DFT results

At the r2SCAN level, the (001) surface plane of CrZrSi [No. 62] (Zr termination above Si) shows a tensile surface stress averaged over directions of 0.6 N/m.
According to r2SCAN, the (10-11) surface plane of AlScCO [No. 166] (half a layer of Sc termination above O) has a tensile surface stress averaged over directions of 0.6 N/m.
According to r2SCAN, the (10-10) surface plane of SnPtLa [No. 189] (La termination above Pt) has a tensile surface stress averaged over directions of 1.4 N/m.
According to r2SCAN, the (10-10) surface of ScZrIn [P63/mmc] (ending in ScIn over 2 Zr) has a tensile surface stress averaged over directions of 2.6 N/m.
According to r2SCAN+rVV10, the (11-20) surface of KZnAs [P63/mmc] (ending in half a plane of KZnAs over KZnAs) has a tensile surface stress averaged over directions of -0.3 N/m.
According to r2SCAN, the (0001) surface plane of hexagonal pentatitanium trisilicide (half a layer of Ti termination above Ti3Si3) has a tensile surface stress averaged over directions of 1.4 N/m.
At the r2SCAN level, the (110) surface plane of MgH4C4O6 [No. 15] (H termination above O) shows a tensile surface stress averaged over directions of 0.1 N/m.
At the r2SCAN+rVV10 level, the (111) surface plane of beta-germanium(II) telluride (half a layer of Ge termination above Te) shows a tensile surface stress averaged over directions of 0.1 N/m.
According to r2SCAN+rVV10, the (001) surface plane of Pr4N2Te3 [No. 62] (Te termination above Pr) (remark: 4f levels left out) has a tensile surface stress averaged over directions of 0.6 N/m.
According to r2SCAN, the (100) surface of ScB2C2 [Pbam] (ending in C over C, ScB and B) has a tensile surface stress averaged over directions of 3.1 N/m.
At the r2SCAN level, the (10-10) surface plane of Nb5N6 [No. 193] (half a layer of NbN2 termination above Nb2N2) shows a tensile surface stress averaged over directions of -0.4 N/m.
According to r2SCAN, the (100) surface plane of V8N [No. 136] (V termination above V and 2 V) has a tensile surface stress averaged over directions of 3.0 N/m.
According to r2SCAN+U, the (010) surface of HfV2O6 [C2/m] (ending in HfV2O6 over HfV2O6) has a tensile surface stress averaged over directions of 1.3 N/m.
According to r2SCAN, the (100) surface plane of Zn3Ni2Ca4 [No. 12] (Ca termination above Zn) has a tensile surface stress averaged over directions of 0.0 N/m.
At the r2SCAN level, the (011) surface plane of Zn2Nd [No. 74] (NdZn termination above Zn) shows a tensile surface stress averaged over directions of 1.1 N/m.
According to r2SCAN, the (001) surface of Ba2PdO3 [Immm] (ending in O over Ba) has a tensile surface stress averaged over directions of 2.0 N/m.
At the r2SCAN level, the (001) surface of Mn3B4 [Immm] (ending in Mn over B) shows a tensile surface stress averaged over directions of 0.4 N/m.
At the r2SCAN level, the (110) surface plane of InNb3 [No. 223] (half a layer of In termination above Nb) shows a tensile surface stress averaged over directions of 2.9 N/m.
According to r2SCAN, the (100) surface plane of GaZr4N2 [No. 63] (GaZr4N2 termination above GaZr4N2) has a tensile surface stress averaged over directions of 2.1 N/m.
At the r2SCAN+rVV10 level, the (010) surface plane of CdSr2As2 [No. 36] (Sr termination above As and Cd) shows a tensile surface stress averaged over directions of -0.1 N/m.
According to r2SCAN, the (101) surface of Ba3Y2O6 [I4/mmm] (ending in O over Y) has a tensile surface stress averaged over directions of 0.9 N/m.
At the r2SCAN level, the (100) surface plane of tetragonal zirconium oxide sulfide (ZrOS termination above ZrOS) shows a tensile surface stress averaged over directions of 2.7 N/m.
According to r2SCAN, the (111) surface plane of NaCl-type scandium monophosphide (half a layer of P termination above Sc) has a tensile surface stress averaged over directions of -0.8 N/m.
At the r2SCAN level, the (100) surface of KAsOF4 [P21/c] (ending in K over F) shows a tensile surface stress averaged over directions of -0.1 N/m.
At the r2SCAN level, the (121) surface plane of Ir4Fe [No. 87] (Ir4Fe termination above Ir4Fe) shows a tensile surface stress averaged over directions of 3.8 N/m.
According to r2SCAN, the (10-11) surface plane of Ru3Mo [No. 194] (MoRu termination above 2 Ru) has a tensile surface stress averaged over directions of 2.8 N/m.
At the r2SCAN level, the (10-11) surface plane of Co3Mn4 [No. 148] (half a layer of Mn termination above Mn and Co) shows a tensile surface stress averaged over directions of 0.5 N/m.
According to r2SCAN+rVV10, the (01-12) surface plane of Cs3Tl2Cl9 (cesium enneachlorodithallate(III)) [No. 167] (half a layer of Cl termination above Cs) has a tensile surface stress averaged over directions of 0.2 N/m.
According to r2SCAN, the (110) surface plane of In4Ba9 [No. 87] (half a layer of Ba termination above Ba and In) has a tensile surface stress averaged over directions of 0.3 N/m.
At the r2SCAN level, the (10-10) surface plane of AlMgLa3S7 [No. 173] (half a layer of Mg termination above S) shows a tensile surface stress averaged over directions of 0.0 N/m.
According to r2SCAN, the (10-1) surface plane of Sc2S3 (discandium trisulfide) [No. 12] (Sc2S3 termination above Sc2S3) has a tensile surface stress averaged over directions of 1.0 N/m.
According to r2SCAN, the (100) surface of Fe3Co [I4/mmm] (ending in Fe3Co over Fe3Co) has a tensile surface stress averaged over directions of 2.0 N/m.